{"formula": "pristine Mo(110) slab", "case": "loss peak (mostly the antisymmetric C-H stretch of CH3 bonded to N) in the infrared difference spectrum (after less before, reacting groups only, field normal to the surface, 20 cm-1 line width) of the step NMe2* + H* → HNMe2 (earlier: HNMe2 dissociates at a bond to H), 1.1 nm² surface cell", "xc": "r2SCAN+rVV10", "remark": "not checked against measurements; the product may have lower forms", "per-cell reduction in infrared intensity IIR, from peak height as a single-line equivalent [km/mol]": 1.1}
{"formula": "surface reaction NH3(ads) + O(ads) → NH2(ads) + OH(ads) on Hf/N-terminated HfN(100)", "xc": "harmonic transition-state theory on optB88-vdW//rev-vdW-DF2", "remark": "the same calculation in rev-vdW-DF2 missed its lab check on barriers", "base-10 logarithm of the per-site reverse rate constant in s⁻¹ at 300 °C and unit coverages": 7.7}
{"formula": "C", "sg": "Fd-3m", "case": "As substituting for C at an intrinsic stacking fault (ISF) on (111), charge state 0, with its electron or hole retained, as under heavy doping", "xc": "r2SCAN (VASP)", "Bader charge on As at the site closest to the fault plane [e]": 1.6, "distance from As on the site closest to the fault plane to its nearest C neighbor [Å]": 1.776, "distance of the As atom from its nominal position when occupying the site nearest the fault plane [Å]": 0.01, "QTAIM charge of As at a site remote from the fault [e]": 1.6, "minimum As–C distance far from the fault plane [Å]": 1.769, "off-site shift Δr(As) at a site remote from the fault [Å]": 0.00}
{"formula": "WC", "sg": "P-6m2", "case": "N_i, most stable, N replaces an C atom and kicks it out, 1 C around N, host C displaced off lattice sites, N chemical potential from N2 molecules in the gas phase", "xc": "DFT-r2SCAN", "remark": "not checked against measurements", "heat of solution without zero-point correction [eV]": 3.87, "heat of solution with zero-point correction [eV]": 3.96}
{"formula": "(2×1)-reconstructed Si(100) surface with each dimer bearing one H and one OH, the latter always on the same side of the row, and then 0.8 × 10¹⁴ cm⁻² of Cl put in place of OH", "case": "recoil ejection of SiCl from the surface, COM kick to SiCl along the outward normal, E_recoil = 10.16 eV, 3 Si-Si bonds to slab, group's Si at depth 2.10 Å from topmost atom, A_cell = 1.18 nm², T = 0 K, one run", "xc": "r2SCAN molecular dynamics", "kinetic energy of the SiCl centre-of-mass motion normal to the surface after 112.3 fs [eV]": 0.86, "kinetic energy of the SiCl centre-of-mass motion normal to the surface after 146.8 fs [eV]": 0.58}
{"formula": "F on N's site with added H near the interface of Al2O3 on GaN(0001)", "case": "interface 1 (Al2O3 on Ga-polar GaN(0001)), 6.2 Å into the GaN", "xc": "DFT-r2SCAN", "remark": "one site in one model; its depth differs with its charge; not checked against measurements", "energy released on binding a free H atom, with the defect in charge state +2 both before and after [eV]": 0.00}
{"formula": "(001)-cut slab of alpha-PbO2-type TiO2 (Pbcn) with 6 cationic layers and vacuum on both sides", "case": "2×1 slab supercell, top and bottom each binding 2 HF per 50 Å² cell, (hkl) in the 4.5 × 5.5 × 4.9 Å setting", "xc": "LDA on r2SCAN+rVV10 geometries", "remark": "not checked against measurements; these methods wrongly put other TiO2 phases below rutile", "ΔE vs. bulk rutile (P42/mnm) + free HF at 0 K [meV per cation]": 0.0, "total energy of the uncleaved crystal relative to that of bulk rutile (space group P42/mnm) [meV per cation]": -28.2}
{"formula": "reaction vtms* → Si(CH3)3* + CH2CH* on Al/Cu-terminated η2-CuAl(001) (axes b < c < a)", "case": "vtms: vinyltrimethylsilane, SiC5H12", "xc": "r2SCAN+rVV10//rev-vdW-DF2", "remark": "not checked against measurements", "surface reaction energy ΔE, each adsorbate in its own cell [eV]": 0.90}
{"formula": "the product complex of the gas-phase protolysis Mo(CH2CHCH2)Cp(CO)2 + HBr → MoCpBr(CO)2 + CH3CHCH2", "case": "singlet", "xc": "PW6B95-D3(BJ)//ωB97X-D3(BJ)", "remark": "not checked against measurements", "H_rel (298 K, separated reactants as zero) [kJ/mol]": -86.3}
{"formula": "clean θ-TaN(0001) (Ta-terminated)", "case": "ordered monolayer of the amine C4H11N (R-NH2 → RNH2*, R = butyl), Γ = 3.84 molecules nm⁻², 2/cell", "xc": "BEEF-vdW on rev-vdW-DF2 geometries", "remark": "not checked against measurements", "substrate work function before coating [eV]": 5.25}
{"formula": "reaction CpRh(CO)2(g) + CH3SH(g) → Rh(CH3S)(CO)2(g) + C5H6(g)", "xc": "PW6B95-D3(BJ)//ωB97X-D3(BJ)", "remark": "the same calculation in ωB97M-V missed its lab check on activation energies; the saddle lies below the separated products; part of the path wasn't followed, so the barrier may be higher", "enthalpy barrier at 298 K with respect to the free reactants on the singlet potential energy surface [kJ/mol]": 70.8}
{"formula": "α-cristobalite SiO2(101) slab terminated by 4.9 single Si–OH groups per nm² of surface", "case": "etch step (*CH2)SiF(CH3)2 + H2O(g) → *CH3 + SiF(CH3)2(OH)(g) (H2O breaking the last Si-C back bond), cell area 1.63 nm²", "xc": "transition-state theory on r2SCAN+rVV10", "remark": "this method missed its lab check on barriers", "log₁₀[r(1 Torr, 25 °C)/s⁻¹] for reaction from the gas phase (r per free site)": -22.6, "log₁₀[r(1 Torr, 250 °C)/s⁻¹] for reaction from the gas phase (r per free site)": -11.9, "log₁₀[r(1 Torr, 600 °C)/s⁻¹] for reaction from the gas phase (r per free site)": -6.1, "log₁₀ of the surface reaction rate constant k (s⁻¹) from the adsorbed state at 25 °C": -21.4, "log₁₀ of the surface reaction rate constant k (s⁻¹) from the adsorbed state at 250 °C": -6.7, "log₁₀ of the surface reaction rate constant k (s⁻¹) from the adsorbed state at 600 °C": 1.2}
{"formula": "neutral complex [La(C6H4O2)(OH)(H2O)4] in water", "case": "distorted pentagonal bipyramidal, singlet, ligand bound by 2 phenolic O; ligand, in any protonation state: catecholate", "xc": "ωB97M-V/SMD//B3LYP-D4 with no outer waters", "intrinsic atomic orbital partial charge on lanthanum [e]": 1.65, "total IAO partial charge on catecholate [e]": -1.41, "q_IAO(OH ligand) [e]": -0.59, "⟨q_IAO⟩ of the H₂O ligands [e]": 0.09, "most positive H atomic charge (IAO) [e]": 0.425}
{"formula": "bilayer of MoSiGeN4 (N-Ge-N-Mo-N-Si-N from the bottom) on MoSi2N4 in AbBcBbA CaAbAaC stacking", "case": "atomic planes listed from the bottom, A/B/C for anions, layers strained to share one in-plane unit cell", "xc": "HSE06-D3(BJ) on r2SCAN+rVV10 geometries", "remark": "not checked against measurements", "potential step ΔV (upper minus lower vacuum) [mV]": 503.6}
{"formula": "ZrSi2", "sg": "Cmcm", "case": "freestanding NW (wire axis ∥ [001], D = 0.59 nm), 6 atoms/cell, cell formula Zr2Si4", "xc": "PBEsol on rescaled r2SCAN geometries", "remark": "this method missed its lab check on elements' work functions", "Φ [eV]": 4.12}
{"formula": "CoCl2* → CoCl* + Cl* on Co/Si-terminated CoSi(100) with 8.5 Cl/nm² preadsorbed", "case": "supercell area of 1.17 nm²", "xc": "RPBE//rev-vdW-DF2", "remark": "the barrier may be too high, as the path starts above the reactants' lowest state; the surface itself rearranges; the layer rearranges into a higher form than its reference, and a lower one may exist; only an estimate, as no saddle converged", "transition-state destabilisation relative to the clean surface, both energies referenced to the gas (positive = less stable) [eV]": 4.43}
{"formula": "reaction TiCl4(g) + 5/2 SiH3N(CH3)2(g) → TiSi2(s) + 5/2 CH3NCH2(g) + 1/2 SiCl2(g) + 7/2 H2(g) + 3 HCl(g)", "xc": "optB88-vdW//rev-vdW-DF2", "remark": "this method missed its lab check, putting depositions too far uphill", "electronic reaction energy ΔEr [eV]": 6.92, "Gibbs reaction energy at 200 °C, all gases at 1 bar each [eV]": 2.74, "Gibbs reaction energy at 300 °C, all gases at 1 bar each [eV]": 2.00, "Gibbs reaction energy at 400 °C, all gases at 1 bar each [eV]": 1.24}
{"formula": "4H-SiC", "case": "Vac_C–S_C center, at the h site of C and the k site of C, spin moment 1 μB in charge state +3 and 0 μB in charge state +2", "xc": "DD-r2SCAN", "remark": "the pair isn't bound at some charges; such values missed their lab check", "E_rel (q = +3, from the q = +2 geometry) [eV]": 0.59, "Huang–Rhys S of the final charge state +3 after a vertical transition at the geometry of charge state +2": 12, "effective harmonic phonon energy of the q = +3 potential energy curve in the +3/+2 configuration coordinate diagram [meV]": 43, "E_rel (q = +2, from the q = +3 geometry) [eV]": 0.60, "Huang–Rhys S of the final charge state +2 after a vertical transition at the geometry of charge state +3": 12, "effective harmonic phonon energy of the q = +2 potential energy curve in the +3/+2 configuration coordinate diagram [meV]": 46}
{"formula": "pristine wurtzite ZnO(10-10)", "case": "O atom (in ClMoO2; bonded to Mo, and to Zn of the surface) of reacted MoO2Cl2 (split into ClMoO2 (on O and Zn) and Cl (on Zn)), θ = 0.75 nm⁻²", "xc": "r2SCAN on r2SCAN+rVV10 geometries", "remark": "other products may be lower", "net Bader charge of the oxygen atom in the ground state [e]": -0.99, "Bader charge of O with the core hole (hole charge included) [e]": -0.65, "adsorbate Bader electron gain in the core-hole state (overstates charge transfer)": 0.47}
{"formula": "GaN", "case": "O_N–Mn_Ga center, charge +1, spin 2, about Cs symmetry, nucleus: Ga with 4 N at 1.94 to 1.98 Å, 3.24 Å from the atom with the most spin", "xc": "r2SCAN on HSE06 geometries", "remark": "the isotropic part lacks core polarization; in a test radical the isotropic part was over 25% off the all-electron value", "A_iso(⁶⁹Ga) [MHz]": 18.7, "axial hyperfine coupling constant b of ⁶⁹Ga (with A∥ = a + 2b) [MHz]": 1.01}
{"formula": "HF on Rh(111) with 11.9 preadsorbed F atoms per nm²", "case": "supercell area of 1.01 nm²", "xc": "rev-vdW-DF2", "remark": "an adsorbed state may be short-lived", "nearest surface Rh distance from adsorbate F [Å]": 2.11, "F–H bond distance in the adsorbate [Å]": 1.05}
{"formula": "sapphire (Al2O3)", "case": "Hf_Al–Hf_Al center, charge -1, spin 1/2, about Ci symmetry, nucleus: O with 3 Al at 1.83 to 1.97 Å and 1 Hf at 2.07 Å, 2.07 Å from the atom with the most spin, mean of 2 alike", "xc": "r2SCAN on HSE06 geometries", "remark": "in a test radical the isotropic part was over 25% off the all-electron value", "isotropic hyperfine interaction with the oxygen-17 nucleus [MHz]": -6.12, "¹⁷O anisotropic HFCC A_aniso (A∥ = A_iso + 2A_aniso) [MHz]": -3.07}
{"formula": "the reaction Ni(Me-amd)2* + H* → Ni(Me-amd)* + HMe-amd* on Ni/Si-terminated NiSi(111) precovered with 2.6 H per nm²", "case": "1.54 nm² cell, HMe-amd: N,N'-dimethylacetamidine, Me-amd: N,N'-dimethylacetamidinate", "xc": "rev-vdW-DF2", "length of the breaking Ni-N bond in the transition state [Å]": 2.11, "d(N–H) at the transition state for the incipient bond [Å]": 1.32, "abs(ν_imag) at the TS, rigid slab [cm⁻¹]": 1149, "net Bader charge of the adsorbate at the transition state [e]": -1.15, "ΔZPE‡ (forward) [eV]": -0.08}
{"formula": "amorphous InZnO_x (In/Zn = 2/1)", "case": "O atom (bonded to 2 In and 2 Zn; 2.61 Å from the defect) at interstitial H (charge -1; as H on metal; nearest metals Zn at 2.0 Å, In at 2.0 Å, Zn at 2.0 Å, Zn at 2.3 Å and Zn at 3.1 Å)", "xc": "HSE06 on r2SCAN geometries", "remark": "such values missed their lab check; a learned potential made the glass; it may ionize in a larger cell; usually not the lowest form at this charge", "electric quadrupole coupling constant C_Q of the O-17 nucleus [MHz]": 2.62}
{"formula": "V_O near the orthorhombic Hf0.5Zr0.5O2(100)/amorphous Al2O3 interface", "case": "d = 4.6 Å from interface 2 into the orthorhombic Hf0.5Zr0.5O2 layer, nearest neighbours 1 Hf, 2 Zr", "xc": "DFT-HSE06", "remark": "one site in one model", "total spin moment in charge state +2 [Bohr magnetons]": 0.00, "closest Hf···Zr approach across the vacancy at charge state +2 [Å]": 3.83}
{"formula": "amorphous InZnO_x (In/Zn = 1/5)", "case": "O atom (bonded to 1 In and 3 Zn at 1.95 to 2.26 Å), quenched structure 6, no defects", "xc": "HSE06 on r2SCAN geometries", "remark": "such values missed their lab check; a learned potential made the glass", "electric quadrupole coupling constant C_Q of the O-17 nucleus [MHz]": -1.88}
{"formula": "zinc-blende InP", "sg": "F-43m", "case": "Cd on In's site next to a vacancy of P, charge 0", "xc": "DFT-r2SCAN", "remark": "such values missed their lab check, which had only other elements; one k-point can split like atoms by about 0.3 eV", "initial-state contribution to the In 3d XPS binding-energy shift from the pristine crystal, averaged over 2 atoms 3.0 Å from the defect centre [eV]": 0.44, "initial-state P 2p core-level binding-energy shift relative to the perfect crystal (single atom 3.1 Å from the defect center, lower value of the 2 inequivalent sites at that distance) [eV]": -0.23, "mean P 2p BE shift vs. defect-free bulk in the initial-state approximation (2 atoms 3.1 Å from the defect centre, higher-valued of 2 groups at this distance) [eV]": -0.17, "initial-state ΔBE(In 3d) vs. defect-free crystal (single atom at r = 3.7 Å from defect center) [eV]": 0.74, "initial-state contribution to the P 2p XPS binding-energy shift from the pristine crystal, averaged over 2 atoms 4.2 Å from the defect centre [eV]": 0.10, "initial-state contribution to the P 2p XPS binding-energy shift from the pristine crystal, averaged over 2 atoms 4.3 Å from the defect centre [eV]": -0.08}
{"formula": "Mn at the coincidence interface of Cu(111) with two sheets of 2H-MoS2", "case": "1 solute per 1.04 nm², 19:12 surface unit cell match, twist angle 6.6°, MoS2 strain -0.2% and -0.2%", "xc": "r2SCAN+rVV10", "remark": "not checked against measurements; an idealized interface, with no sites tried inside the MoS2", "fracture-surface segregation energy of a solute in Cu, from a bulk substitutional site to the Cu fracture surface, negative if bound [eV]": -0.14}
{"formula": "GaAs", "case": "Vac_Ga–Se_As center, charge 0, spin 1, about Cs symmetry, nucleus: Ga with 4 As at 2.46 to 2.48 Å, 4.52 Å from the atom with the most spin, mean of 2 alike", "xc": "PBEsol on HSE06 geometries", "remark": "the ground state is unsure; the isotropic part lacks core polarization", "A_iso(⁶⁹Ga) [MHz]": 17.4, "axial hyperfine coupling constant b of ⁶⁹Ga (with A∥ = a + 2b) [MHz]": 3.50}
{"formula": "O vacancy with 2 N in place of 2 O beside it near the interface of orthorhombic HfO2(100) on amorphous SiO2", "case": "d = 0.7 Å from interface 1, in the o-HfO2 region", "xc": "HISS", "remark": "one site in one model; a metastable level in HSE06; includes a wider rearrangement of the stack; the same calculation in HSE06 missed its lab check", "defect charge transition energy (+1/0) above the valence band edge of orthorhombic HfO2 [eV]": 2.81}
{"formula": "amorphous InGaO_x (In/Ga = 1/2)", "case": "O atom (neighbours Ga at 1.79 Å (which has 4 O), In at 2.02 Å (5 O), In at 2.12 Å (6 O)), no defects, quench #3, broadening = 1 eV, energy calibrated to expt. ZnO peak", "xc": "LAK with a full core hole on r2SCAN geometries", "remark": "such values missed their lab check; a learned potential made the glass", "O K-edge XANES onset energy at σ = 0.25 Mb [eV]": 532.21, "O K-edge absorption centroid position in the 528–548 eV window [eV]": 538.70, "O K-edge NEXAFS peak position (1st of 3) [eV]": 534.1, "O K-edge absorption peak energy (2nd of 3 peaks) [eV]": 535.9, "E_peak (O K-edge absorption, peak 3 of 3) [eV]": 539.4}
{"formula": "ZnSnO3 glass", "case": "reaction Sn-O + NH3 → Sn-NH2 + H-O of one molecule with one Sn-O bond, one representative site: d(Sn–O) = 2.04 Å, attacked Sn neighbors 6 O, leaving O neighbors 2 Sn + 1 Zn, ∠Sn–O–X = 127°, 128° from this bond", "xc": "r2SCAN on r2SCAN+rVV10 geometries", "remark": "barely checked against measurements; a learned potential made the glass; other bonds change too; probably about 0.2 eV too low, to judge by coupled cluster on molecules; the search is unsure in glasses with a metal; includes a lasting rearrangement of the glass; a higher saddle may lie on the way", "E(TS) − E(free molecule) − E(empty glass) [eV]": 2.68}